Computed values

Calculations on Ir(CH₂CHCH₂)₃ + O₃ + H₂ thermal ALD of Ir on an Ir(111) substrate, reactants dosed in the order listed (doses: 10 Pa for 2 s then 100 Pa for 10 s then 100 Pa for 10 s, with 5 s purges) with a mean-field microkinetic model on optB88-vdW//rev-vdW-DF2 (worse than guessing on published processes) (remark: this model missed its lab check; the precursor already loosens a ligand as it lands; the model has no sink for the precursor's carbon, so any that stays limits growth; no growth of Ir; that may be false, as this functional puts deposition too far uphill; a gap in growth may be false, as a full layer can jam in the model) yield a net Ir growth per cycle (100 °C) of 0.00 atoms/nm².